freestanding ZrO₂ membrane with (001) faces and 6 cation layers, derived from the tetragonal P42/nmc polymorph, indexed with a = 3.6 Å, b = 3.6 Å, c = 5.2 Å, 1 × (O → 2 F) per 26 Å² surface cell on each side by one-shot HSE06 on r²SCAN+rVV10 orbitals and geometries (remark: not checked against measurements; the film left that phase as it relaxed, and what it became depends on the search; the k-mesh can miss a band edge) => mean ionization potential (IP) of the top and bottom surfaces 9.06 eV, average electron affinity (EA) of the top and bottom surfaces 3.25 eV, computed energy gap (counting any surface states) 5.80 eV
freestanding HfO₂ membrane with (101) faces and 5 cation layers, derived from the tetragonal P42/nmc polymorph, indexed with a = 3.6 Å, b = 3.6 Å, c = 5.2 Å, clean slab biaxially strained by +3%, symmetry fixed by one-shot HSE06 on r²SCAN+rVV10 orbitals and geometries (remark: not checked against measurements; keeps its phase only while its symmetry is held; the k-mesh can miss a band edge) => mean ionization potential (IP) of the top and bottom surfaces 7.67 eV, average electron affinity (EA) of the top and bottom surfaces 1.73 eV, computed energy gap (counting any surface states) 5.93 eV
unsupported (100) nanosheet comprising 8 cationic layers of orthorhombic Pca21-Hf₀.₅Zr₀.₅O₂, [001] polar axis, Hf and Zr on alternating atomic planes, H₂O adsorbed on both surfaces at 2 per 26 Å² each by HSE06 on r²SCAN+rVV10 geometries (remark: this method missed its lab check; sensitive to the arrangement of H; the k-mesh can miss a band edge) => IP (bulk VBM, P⁺ surface) 6.76 eV, ionization energy from the bulk VBM at the negative polar surface 7.20 eV